DFT results

bare Co(0001), surface Co atom (bonded to 9 Co, and to Mo of the adsorbate; 0.1 Å below the adsorbate-free surface's top heavy atom) beside intact adsorbed MoO2Cl2, coverage 1.19 per nm²
functional: r²SCAN ΔSCF on r²SCAN+rVV10 geometries
remark: its lab check passed, but had no case like this; partly dissociated, with a bond stretched by over 18%; its calibration, in a metal, may not carry over; at best metastable, as a reacted form is lower; about the mean of a spin-split line
Fermi-referenced Co 2p3/2 XPS binding energy calibrated to a single measured peak: 778.43 eV